r²SCAN+rVV10 predicts that LaAgSeS in R-3m has a minimum Ag–Se interatomic distance of 2.71 Å and a minimum La–S interatomic distance of 2.79 Å.
DFT-r2SCAN predicts that Al5Cu6 in Cmmm, No. 65 has an average Cu Bader charge of -1.22 e and an average Al Bader charge of 1.47 e.
r²SCAN+U+rVV10 gives Ba2CuCl6 in P21/c a depth of the other spin channel's band edge below the valence band maximum of 0.07 eV and a width of the fully spin-polarized energy window above the CBM of 4.09 eV.
r²SCAN shifted to the HSE06 gap gives Mo2UNa2O10 in P2_12_12_1, No. 19 a long-wavelength index of refraction of 1.85, an ion-clamped dielectric constant of 3.42, an index of refraction at 589 nm of 1.89, a birefringence in the long-wavelength limit of 0.008, a Δn at 589 nm of 0.025 and an Abbe number of 27.
DFT-r2SCAN gives GeO2 (germanium dioxide) in I4_1/amd, No. 141 an E_hull of 83 meV atom⁻¹, a cohesive energy of 4.92 eV atom⁻¹ and a mass per unit volume of 5.60 g/cm3. Measurements on GeO2 (phase not stated) find a density of 4.228 g/cm³ (given as specific gravity). Measurements on GeO2 (rutile, P42/mnm) find a cohesive energy of 340.9 kcal/mol.
r²SCAN+rVV10 predicts that La4GeAs2S in P2/m has an E_F-referenced center of mass of the occupied S 3p partial DOS of -3.77 eV.
r²SCAN+SOC predicts that InAlVF6 in P312 has a V orbital magnetic moment (spin quantization axis along c) of -0.028 μ_B and a μ_orb of V (spins ∥ [1 −1 0]) of -0.026 μ_B.
DFT-r2SCAN gives RuCu3Tl2F12 in C2/m, No. 12 an effective valence band density of states (300 K) of 1.2e+21 cm^-3, a separation of the two highest valence bands in the VBM spin channel of 0.70 eV and a depth of the opposite-spin valence-band top below the VBM of 0.49 eV.